First-principles data

DFT-PBEsol gives Al₃Ni₂Co₂Hf (P-4m2) (same cell size and shape as HfCo₂Ni₂Ga₃) a density of states within about 0.2 eV of the Fermi energy of 0.736 states/eV per atom.